Simulation summary

* InGa5PAs5 (P1): r2SCAN hole effective mass (harmonic mean over directions) 0.127 m_0, ΔH$_{mix}$ relative to Ga$_{6}$PAs$_{5}$ (Cm) and In$_{6}$PAs$_{5}$ (Cm) 15.08 meV per atom